Ni3Si in Pm-3m, Ti on Ni's site by RPBE on r²SCAN geometries (remark: not checked against measurements) → solution energy (against bulk Ti and bulk Ni) -0.12 eV
thermal atomic layer deposition of nickel on Ni(111) from cyclopentadienylnickel nitrosyl and then CH₃CH₂OH, doses: 10 Pa for 2 s then 100 Pa for 10 s, with 5 s purges by a mean-field microkinetic model on optB88-vdW//rev-vdW-DF2 (worse than guessing on published processes) (remark: this model missed its lab check; the model has no sink for the precursor's carbon, so any that stays limits growth; no growth of Ni, with solid C favoured; that may be false, as this functional puts deposition too far uphill) → net Ni growth per cycle (100 °C) 0.00 atoms/nm², net Ni growth per cycle (200 °C) 0.00 atoms/nm², net Ni growth per cycle (300 °C) 0.00 atoms/nm², net Ni growth per cycle (400 °C) 0.00 atoms/nm²
reaction H₂* + F* → HF* + H* on Ir(211) precovered with 14.6 F per nm², 1.09 nm² cell by harmonic transition-state theory on r²SCAN+rVV10//rev-vdW-DF2 (remark: the same calculation in rev-vdW-DF2 missed its lab check on clean surfaces' barriers; the layer rearranges into a higher form than its reference, and a lower one may exist; the layer has a lower arrangement that the search missed; a lower minimum lies just before the saddle) → log10 of the forward rate constant in s⁻¹ (200 °C, per site at unit coverages) 12.5, log10 of the forward rate constant in s⁻¹ (300 °C, per site at unit coverages) 11.9, log10 of the forward rate constant in s⁻¹ (400 °C, per site at unit coverages) 11.5
reaction HCOOH* → HCO* + OH* on Mo(110) precovered with 2.3 (EtCp) per nm², 1.75 nm² cell by harmonic transition-state theory on rev-vdW-DF2 (remark: this method missed its lab check on clean surfaces' barriers; any barrier to entering the layer is left out) → log10 of the reaction probability per collision from the gas (300 °C, if the layer doesn't block it) 0.0
gallium monophosphide, diffusion of the S_P-V_P complex, path: the lowest for long-range travel, charge -2 by DFT (PBEsol) (remark: a rival form or path lies close; not checked against measurements) → lowest principal value of the saddle's elastic dipole less the ground state's orientation average (positive if it expands the crystal) -18.6 eV, middle principal value of the saddle's elastic dipole less the ground state's orientation average (positive if it expands the crystal) 7.5 eV, highest principal value of the saddle's elastic dipole less the ground state's orientation average (positive if it expands the crystal) 9.4 eV
hafnium zirconate in Pc, aluminum–yttrium defect pair (Al_Zr–Y_Hf), polar orthorhombic phase, Hf and Zr in alternate (001) planes, charge -1, spin 1/2, about C1 symmetry by DD-PBE0 on HSE06 geometries (remark: this charge is never the stable one) → net spin on all the Al atoms -0.01 electrons, net spin on all the Hf atoms 0.00 electrons, net spin on all the O atoms 1.03 electrons, net spin on all the Y atoms 0.00 electrons, net spin on all the Zr atoms -0.01 electrons
amorphous Ga-Zn oxide (Ga:Zn = 1:2), Ga atom (bonded to 4 O at 1.81 to 1.88 Å), defect-free, quenched sample 7 by r2SCAN meta-GGA (remark: such values missed their lab check; a learned potential made the glass) → quadrupole coupling C_Q of ⁷¹Ga -14.3 MHz, field-gradient asymmetry η 0.37
amorphous In-Ga oxide (In:Ga = 2:1), In atom (neighbours O at 2.02, 2.03, 2.10 and 2.10 Å; nearest metal Ga at 3.14 Å; 2.27 Å from the defect) at an O vacancy (charge +2; the missing O was bonded to 3 In and 1 Ga; nearest metals In at 2.3 Å, Ga at 2.4 Å, In at 2.5 Å, In at 3.2 Å and Ga at 3.5 Å) by r2SCAN meta-GGA (remark: not checked against measurements; a learned potential made the glass; without the cell's charged background, about 0.2 eV higher per unit of positive charge; with the core hole its sign may differ) → initial-state In 1s binding-energy shift (relative to its element's mean in the defect-free film) 0.73 eV, initial-state In 1s binding-energy shift (relative to the same atom without the defect) 0.60 eV
Al-terminated γ-TiAl(110) with one Al atom replaced by Ir at a depth of 2.7 Å, indices of the four-atom cell by BEEF-vdW on rescaled rev-vdW-DF2 geometries (remark: the same calculation in rev-vdW-DF2 missed its lab check on pure metals) → substitution energy (Ir taken from solid Ir, Al returned to solid Al) -0.97 eV, segregation energy (from the like site 5.5 Å deep, negative if this site is favored) -0.04 eV
Al4Sb3As in P-43m, Pt on Al's site, an ordered alloy, in the growth that favours it most, with chemical potentials relative to the elements of -1.91 eV for Pt and -0.48 eV for Al by r²SCAN+rVV10 with HSE06 band edges (remark: the defect may not keep this charge in a larger cell; not checked against measurements) → formation energy with Fermi level at valence band top (charge +2) 3.13 eV
near-interface V_In at the cation-terminated In₀.₅Ga₀.₅As(001)/Al₂O₃ interface, 3.3 Å into the In0.5Ga0.5As from interface 2, the lower cation-terminated (001) face of In0.5Ga0.5As against Al2O3, at a site bonded to 4 As by HSE06 hybrid DFT (remark: one site in one model; one charge is only metastable; the defect moves or rebonds away from this site; not converged with the cell's size; this method missed its lab check; includes rebonding) → mass-weighted displacement ΔQ between the charge states (+3/+2) 17.0 amu^½ Å
rearranged surface-fluorinated wz-ZnO(10-10) slab bearing F, with HF adsorbed at an areal density of 4.5 nm⁻², reaction HF(g) → HF(surface, split or whole), 1.34 nm² cell by rev-vdW-DF2//r²SCAN+rVV10 (remark: not checked against measurements; a rebuilt layer, which a real surface needn't reach) → mean reaction energy (from zero up to this coverage) -0.82 eV, mean reaction energy (from 3.0 per nm² up to this coverage) -1.19 eV
In-Zn-O in the amorphous phase (In:Zn at. ratio 1:5), In atom (bonded to 5 O; to 6 O without the defect; 2.64 Å from the defect) at an O vacancy holding one H (charge +1; as H on metal; the missing O was bonded to 1 In and 3 Zn; nearest metals Zn at 2.0 Å, Zn at 2.2 Å, In at 2.6 Å, Zn at 2.7 Å and Zn at 3.2 Å) by LAK on r²SCAN geometries (remark: such values missed their lab check, which had only other elements; a learned potential made the glass) → quadrupole coupling C_Q of ¹¹⁵In 281 MHz
ditantalum carbide in P-3m1, vacancy-mediated antimony diffusion, on Ta's site, paired with a vacancy of Ta by optB86b-vdW on r²SCAN geometries (remark: the same calculation in r2SCAN missed its lab check) → activation energy of diffusion at a fixed vacancy concentration 2.94 eV
Ni(PF₃)₄* dissociation to Ni(PF₃)₃* + PF₃* on Ni₂Al₃(10-11)-Al by rev-vdW-DF2 (remark: this method missed its lab check; only an estimate, as no saddle converged) → activation barrier from the adsorbed reactant 0.77 eV, energy of the transition state relative to the gas-phase reactant 0.27 eV
low quartz (silicon(IV) oxide), technetium dopant on a silicon site (Tc_Si), net spin 3 μB at charge -2 and 4 μB at charge -3, in a metastable form at charge -2 by HISS (remark: an unsure charge correction; this method missed its lab check) → transition level above valence band (-2/-3) 7.90 eV, transition level below conduction band (-2/-3) 1.08 eV